compound & symmetry & case & method & result & experiment \\
\hline
Co1 Ni2 Ti1 & P4/mmm & +1% (001) biaxial strain & GGA-PBEsol & mean atomic volume 11.3 Å3/atom & - \\
Cd1 Pb3 Se4 & I4/mmm & - & GW (G0W0 from r2SCAN) & theoretical smallest valence-to-conduction band gap at the same k-point 0.856 eV; median ħω of optical transitions 3.206 eV & - \\
Hf1 N1 Sc1 & P6̄m2 & external pressure of 2.5 GPa & r2SCAN meta-GGA & volume strain ε_V -1.747 % & - \\
Ti5CrMn6 & Immm & - & GGA-PBEsol & near-Fermi-level density of states (DOS, window half-width ≈ 0.4 eV) 0.935 states/eV per atom & - \\
10H-ZnS & P63mc & +0.75% shear strain between [11-20] and [1-100] & mBJ & theoretical smallest valence-to-conduction band gap at the same k-point 3.740 eV & unstrained ZnS (zinc blende, F-43m): band gap = 3.68 eV (direct, bulk) \\
Cr1 Ra1 S2 & P4/nmm & +3% (001) biaxial strain & GGA-PBEsol & total energy per atom referenced to zero strain 19.47 meV per atom; ⟨σ_∥⟩ (tension positive) 4.120 GPa & - \\
Co1 Ga2 & P4/mmm & - & r2SCAN+SOC & near-Fermi-level density of states (DOS, window half-width ≈ 0.2 eV) 0.511 states/eV per atom & - \\
Ge2 Hg2 O1 Se1 & P2₁/m & - & HSE06 hybrid DFT & theoretical smallest valence-to-conduction band gap at the same k-point 0.793 eV; median ħω of optical transitions 2.292 eV & - \\